Relaxed structures from a DFT study of As on Si's site next to Te on Si's site in Si (Fd-3m)

They can include metastable forms and reference structures, such as a clean host or a free molecule. Learned potentials proposed many of the starting structures, and made any amorphous part.

A periodic cell (AsSi214Te, charge +1), relaxed in HSE06:
216
Lattice="16.3327 0 0 0 0 16.3327 0 -16.3327 0" pbc="T T T"
Si 11.562 -15.669 0.684
Si 6.133 -15.65 0.684
Si 3.418 -12.921 0.692
Si 8.843 -12.921 0.678
Si 14.309 -12.923 0.684
Si 0.683 -10.207 0.683
Si 6.126 -10.207 0.681
Si 11.561 -10.204 0.678
Si 3.409 -7.494 0.682
Si 8.846 -7.487 0.681
Si 14.289 -7.494 0.684
Si 0.688 -4.794 0.688
Si 6.133 -4.77 0.682
Si 11.56 -4.779 0.692
Si 3.433 -2.049 0.688
Si 8.846 -2.044 0.683
Si 0.811 -15.582 0.811
Si 14.221 -2.172 0.811
Si 4.773 -14.292 2.046
Si 10.208 -14.286 2.039
Si 2.044 -11.566 2.044
Si 7.484 -11.569 2.044
Si 12.925 -11.568 2.039
Si 4.768 -8.851 2.045
Si 10.209 -8.845 2.044
Si 15.653 -8.85 2.044
Si 7.49 -6.129 2.045
Si 12.931 -6.134 2.046
Si 10.205 -3.405 2.044
Si 7.489 -0.681 2.044
Si 15.646 -14.278 2.071
Si 2.053 -6.141 2.053
Si 15.689 -3.453 2.092
Si 4.78 -3.414 2.053
Si 2.092 -0.717 2.092
Si 12.918 -0.675 2.071
Si 14.295 -15.656 3.421
Si 3.425 -15.647 3.425
Si 8.848 -15.649 3.401
Si 0.692 -12.921 3.418
Si 6.127 -12.927 3.407
Si 11.569 -12.93 3.401
Si 3.406 -10.208 3.406
Si 8.845 -10.206 3.4
Si 14.288 -10.208 3.401
Si 0.682 -7.494 3.409
Si 6.127 -7.488 3.405
Si 11.566 -7.488 3.407
Si 3.408 -4.769 3.408
Si 8.847 -4.767 3.406
Si 14.286 -4.786 3.425
Si 11.56 -2.053 3.418
Si 0.688 -2.049 3.433
Si 6.133 -2.043 3.409
Si 2.047 -14.292 4.773
Si 7.487 -14.289 4.764
Si 12.926 -14.287 4.768
Si 4.766 -11.569 4.766
Si 10.205 -11.566 4.759
Si 15.648 -11.564 4.767
Si 2.045 -8.851 4.768
Si 7.487 -8.848 4.765
Si 12.928 -8.848 4.764
Si 4.768 -6.129 4.768
Si 10.208 -6.127 4.766
Si 15.658 -6.134 4.773
Si 2.053 -3.414 4.78
Si 7.49 -3.406 4.768
Si 12.931 -3.407 4.773
Si 4.773 -0.686 4.773
Si 10.204 -0.677 4.767
Si 15.655 -0.683 4.78
Si 11.567 -15.651 6.126
Si 0.684 -15.65 6.133
Si 6.121 -15.648 6.121
Si 3.407 -12.927 6.127
Si 8.847 -12.926 6.122
Si 14.29 -12.927 6.126
Si 0.681 -10.207 6.126
Si 6.126 -10.207 6.126
Si 11.565 -10.207 6.122
Si 3.405 -7.488 6.127
Si 8.847 -7.487 6.126
Si 14.287 -7.482 6.121
Si 0.682 -4.769 6.133
Si 6.127 -4.766 6.127
Si 11.566 -4.768 6.127
Si 3.409 -2.043 6.133
Si 8.846 -2.041 6.126
Si 14.289 -2.045 6.133
Si 4.764 -14.289 7.487
Si 10.204 -14.286 7.481
Si 15.652 -14.287 7.486
Si 2.044 -11.569 7.484
Si 7.486 -11.568 7.486
Si 12.925 -11.565 7.481
Si 4.765 -8.848 7.487
Si 10.207 -8.847 7.486
Si 15.652 -8.832 7.471
Si 2.045 -6.129 7.49
Si 7.487 -6.126 7.487
Si 12.928 -6.125 7.487
Si 4.768 -3.406 7.49
Si 10.209 -3.404 7.484
Si 15.653 -3.405 7.489
Si 2.045 -0.681 7.489
Si 7.471 -0.68 7.471
Si 12.926 -0.68 7.486
Si 3.401 -15.649 8.848
Si 8.816 -15.644 8.816
Si 14.283 -15.644 8.841
Si 0.678 -12.921 8.843
Si 6.122 -12.926 8.846
Si 11.569 -12.93 8.843
Si 3.4 -10.206 8.845
Si 8.848 -10.209 8.848
Si 14.283 -10.177 8.816
Si 0.681 -7.487 8.846
Si 6.126 -7.487 8.847
Si 11.565 -7.482 8.846
Si 3.406 -4.767 8.847
Si 8.845 -4.761 8.845
Si 14.288 -4.762 8.847
Si 0.683 -2.044 8.846
Si 6.126 -2.041 8.846
Si 11.561 -2.039 8.843
Si 2.039 -14.286 10.207
Si 7.481 -14.286 10.204
Si 12.928 -14.288 10.208
Si 4.759 -11.566 10.205
Si 10.209 -11.57 10.209
Si 15.651 -11.518 10.157
Si 2.044 -8.845 10.208
Si 7.486 -8.847 10.207
Si 12.925 -8.842 10.204
Si 4.766 -6.127 10.208
Si 10.205 -6.12 10.205
Si 15.648 -6.128 10.203
Si 2.044 -3.405 10.205
Si 7.484 -3.404 10.208
Si 12.925 -3.4 10.207
Si 4.767 -0.677 10.203
Si 10.158 -0.679 10.158
Si 15.649 -0.677 10.193
Si 11.511 -15.662 11.511
Si 14.301 -12.872 11.511
Si 0.684 -15.67 11.562
Si 6.127 -15.651 11.566
Si 3.401 -12.93 11.569
Si 8.844 -12.93 11.569
Si 0.678 -10.204 11.561
Si 6.122 -10.207 11.565
Si 11.569 -10.204 11.569
Si 3.407 -7.488 11.566
Si 8.847 -7.482 11.565
Si 14.29 -7.487 11.566
Si 0.692 -4.779 11.56
Si 6.127 -4.768 11.566
Si 11.569 -4.762 11.569
Si 3.418 -2.053 11.56
Si 8.843 -2.039 11.56
Si 14.309 -2.045 11.562
Si 15.705 -14.201 12.841
Si 12.841 -0.733 12.841
Si 4.768 -14.287 12.926
Si 10.208 -14.288 12.928
Si 2.039 -11.568 12.925
Si 7.481 -11.565 12.925
Si 12.928 -11.569 12.927
Si 4.764 -8.848 12.928
Si 10.204 -8.842 12.925
Si 15.652 -8.847 12.926
Si 2.047 -6.134 12.931
Si 7.487 -6.125 12.928
Si 12.926 -6.129 12.926
Si 4.773 -3.407 12.931
Si 10.208 -3.4 12.925
Si 15.646 -3.432 12.917
Si 2.071 -0.675 12.917
Si 7.487 -0.68 12.926
As 13.634 -14.995 13.634
Si 0.811 -2.172 14.221
Si 3.421 -15.656 14.295
Si 8.841 -15.644 14.283
Si 0.684 -12.923 14.309
Si 6.127 -12.927 14.29
Si 11.511 -12.872 14.301
Si 3.401 -10.208 14.288
Si 8.816 -10.177 14.283
Si 14.283 -10.202 14.283
Si 0.684 -7.494 14.289
Si 6.121 -7.482 14.287
Si 11.567 -7.487 14.29
Si 3.425 -4.786 14.286
Si 8.848 -4.762 14.288
Si 14.295 -4.782 14.295
Si 6.133 -2.045 14.289
Si 11.562 -2.045 14.309
Si 2.071 -14.278 15.646
Si 4.767 -11.564 15.648
Si 15.649 -11.554 15.649
Si 10.204 -6.128 15.648
Si 12.918 -3.432 15.646
Si 10.193 -0.677 15.649
Te 15.601 -0.629 15.601
Si 7.487 -14.287 15.652
Si 12.841 -14.202 15.705
Si 10.158 -11.519 15.651
Si 2.045 -8.85 15.653
Si 7.471 -8.832 15.652
Si 12.926 -8.847 15.652
Si 4.773 -6.134 15.658
Si 15.655 -6.141 15.655
Si 2.092 -3.453 15.689
Si 7.489 -3.405 15.653
Si 4.781 -0.683 15.655

A periodic cell (AsSi214Te, charge +2, net moment 1 μB), relaxed in HSE06:
216
Lattice="16.3327 0 0 0 0 16.3327 0 -16.3327 0" pbc="T T T"
Si 11.552 -15.663 0.671
Si 6.13 -15.648 0.682
Si 3.416 -12.913 0.688
Si 8.84 -12.923 0.675
Si 14.302 -12.912 0.671
Si 0.683 -10.199 0.682
Si 6.126 -10.204 0.68
Si 11.562 -10.201 0.675
Si 3.408 -7.493 0.681
Si 8.844 -7.487 0.68
Si 14.287 -7.49 0.682
Si 0.685 -4.795 0.685
Si 6.132 -4.769 0.681
Si 11.553 -4.777 0.688
Si 3.434 -2.046 0.685
Si 8.839 -2.044 0.682
Si 0.849 -15.542 0.849
Si 14.181 -2.21 0.849
Si 4.77 -14.289 2.043
Si 10.204 -14.281 2.039
Si 2.042 -11.561 2.041
Si 7.483 -11.566 2.041
Si 12.92 -11.565 2.039
Si 4.766 -8.849 2.044
Si 10.205 -8.844 2.041
Si 15.651 -8.846 2.043
Si 7.488 -6.127 2.044
Si 12.929 -6.13 2.043
Si 10.201 -3.402 2.041
Si 7.485 -0.679 2.043
Si 15.632 -14.268 2.072
Si 2.052 -6.139 2.051
Si 15.689 -3.468 2.106
Si 4.779 -3.413 2.051
Si 2.107 -0.717 2.106
Si 12.907 -0.661 2.072
Si 14.293 -15.654 3.423
Si 3.437 -15.643 3.436
Si 8.846 -15.65 3.399
Si 0.689 -12.913 3.416
Si 6.125 -12.924 3.402
Si 11.566 -12.927 3.4
Si 3.405 -10.206 3.405
Si 8.843 -10.204 3.399
Si 14.289 -10.206 3.399
Si 0.681 -7.493 3.408
Si 6.125 -7.486 3.403
Si 11.564 -7.486 3.402
Si 3.406 -4.767 3.406
Si 8.845 -4.766 3.405
Si 14.283 -4.797 3.436
Si 0.685 -2.046 3.433
Si 6.132 -2.042 3.408
Si 11.553 -2.05 3.416
Si 2.043 -14.289 4.769
Si 7.485 -14.287 4.76
Si 12.923 -14.284 4.766
Si 4.764 -11.567 4.763
Si 10.203 -11.563 4.758
Si 15.647 -11.56 4.767
Si 2.044 -8.849 4.766
Si 7.484 -8.845 4.762
Si 12.926 -8.845 4.76
Si 4.766 -6.127 4.766
Si 10.207 -6.124 4.763
Si 15.658 -6.142 4.781
Si 2.052 -3.413 4.778
Si 7.488 -3.405 4.766
Si 12.929 -3.404 4.769
Si 4.782 -0.686 4.781
Si 10.199 -0.675 4.767
Si 15.653 -0.681 4.78
Si 0.683 -15.648 6.129
Si 6.128 -15.646 6.128
Si 11.563 -15.649 6.122
Si 3.403 -12.924 6.125
Si 8.841 -12.923 6.117
Si 14.288 -12.924 6.122
Si 0.68 -10.204 6.125
Si 6.123 -10.204 6.122
Si 11.562 -10.202 6.117
Si 3.403 -7.486 6.124
Si 8.844 -7.483 6.122
Si 14.285 -7.489 6.128
Si 0.681 -4.769 6.132
Si 6.125 -4.764 6.124
Si 11.564 -4.764 6.125
Si 3.408 -2.042 6.132
Si 8.844 -2.041 6.125
Si 14.287 -2.044 6.129
Si 4.76 -14.287 7.484
Si 10.199 -14.284 7.475
Si 15.65 -14.284 7.48
Si 2.042 -11.566 7.483
Si 7.482 -11.565 7.481
Si 12.924 -11.56 7.475
Si 4.763 -8.845 7.484
Si 10.204 -8.843 7.481
Si 15.652 -8.839 7.478
Si 2.044 -6.127 7.488
Si 7.484 -6.124 7.484
Si 12.926 -6.121 7.484
Si 4.766 -3.405 7.488
Si 10.205 -3.402 7.483
Si 15.651 -3.404 7.484
Si 2.043 -0.679 7.484
Si 7.479 -0.68 7.478
Si 12.923 -0.678 7.48
Si 3.399 -15.65 8.845
Si 8.826 -15.641 8.825
Si 14.283 -15.644 8.831
Si 0.676 -12.923 8.84
Si 6.118 -12.923 8.841
Si 11.556 -12.917 8.83
Si 3.4 -10.204 8.843
Si 8.841 -10.202 8.84
Si 14.28 -10.186 8.825
Si 0.68 -7.487 8.843
Si 6.123 -7.483 8.843
Si 11.562 -7.478 8.841
Si 3.405 -4.766 8.845
Si 8.843 -4.76 8.843
Si 14.289 -4.76 8.845
Si 0.683 -2.044 8.838
Si 6.126 -2.041 8.843
Si 11.562 -2.037 8.84
Si 2.039 -14.281 10.204
Si 7.476 -14.284 10.198
Si 12.919 -14.28 10.18
Si 4.759 -11.563 10.202
Si 10.201 -11.561 10.2
Si 15.653 -11.532 10.17
Si 2.042 -8.844 10.204
Si 7.482 -8.843 10.203
Si 12.924 -8.836 10.198
Si 4.764 -6.125 10.206
Si 10.203 -6.119 10.202
Si 15.647 -6.128 10.198
Si 2.042 -3.402 10.2
Si 7.483 -3.402 10.204
Si 12.92 -3.4 10.204
Si 4.768 -0.675 10.198
Si 10.171 -0.681 10.17
Si 15.647 -0.675 10.182
Si 11.507 -15.62 11.506
Si 14.259 -12.867 11.506
Si 0.672 -15.663 11.551
Si 6.123 -15.649 11.563
Si 3.401 -12.927 11.566
Si 8.83 -12.917 11.556
Si 0.676 -10.201 11.562
Si 6.118 -10.202 11.562
Si 11.556 -10.191 11.556
Si 3.403 -7.486 11.563
Si 8.841 -7.478 11.562
Si 14.288 -7.484 11.563
Si 0.689 -4.777 11.552
Si 6.125 -4.764 11.563
Si 11.566 -4.762 11.566
Si 3.416 -2.05 11.552
Si 8.84 -2.037 11.562
Si 14.302 -2.033 11.551
Si 15.679 -14.181 12.82
Si 12.821 -0.707 12.82
Si 4.767 -14.284 12.922
Si 10.181 -14.28 12.919
Si 2.039 -11.565 12.92
Si 7.476 -11.56 12.923
Si 12.919 -11.541 12.919
Si 4.76 -8.845 12.926
Si 10.199 -8.836 12.923
Si 15.65 -8.841 12.922
Si 2.043 -6.13 12.928
Si 7.485 -6.121 12.926
Si 12.923 -6.127 12.922
Si 4.77 -3.404 12.928
Si 10.204 -3.4 12.92
Si 15.633 -3.433 12.907
Si 2.072 -0.661 12.907
Si 7.48 -0.678 12.922
As 14.012 -15.373 14.012
Si 0.849 -2.21 14.181
Si 3.424 -15.654 14.293
Si 8.831 -15.644 14.283
Si 0.672 -12.912 14.302
Si 6.123 -12.924 14.287
Si 11.507 -12.867 14.259
Si 3.399 -10.206 14.288
Si 8.826 -10.186 14.279
Si 14.283 -10.192 14.283
Si 0.683 -7.49 14.286
Si 6.128 -7.489 14.285
Si 11.563 -7.484 14.287
Si 3.437 -4.797 14.282
Si 8.846 -4.76 14.288
Si 14.293 -4.784 14.293
Si 6.13 -2.044 14.286
Si 11.552 -2.033 14.302
Si 2.072 -14.268 15.632
Si 7.48 -14.284 15.65
Si 4.768 -11.56 15.647
Si 15.647 -11.543 15.647
Si 12.923 -8.841 15.65
Si 10.199 -6.129 15.647
Si 12.907 -3.433 15.632
Si 10.182 -0.675 15.647
Si 12.821 -14.181 15.678
Si 10.171 -11.532 15.652
Si 2.043 -8.846 15.65
Si 7.479 -8.839 15.651
Si 4.782 -6.142 15.657
Si 15.653 -6.141 15.653
Si 2.107 -3.468 15.689
Si 7.485 -3.404 15.65
Si 4.78 -0.681 15.653
Te 15.718 -0.746 15.718
